| compound | space group | system | theory | result |
|---|---|---|---|---|
| ZnHf | Pm-3m | (110) slab | r²SCAN | workfunction 4.3 eV |
| Sm2As4O9 | P-1 | - | PBE0 | mean atomic volume 16 Å³ per atom |
| KSbO2 | C2/c | - | HSE06 | theoretical band gap E_g 2.9 eV |
| defect chalcopyrite Ga2ZnS4 | - | - | HSE06+D3 | mean atomic volume 20 Å³ per atom |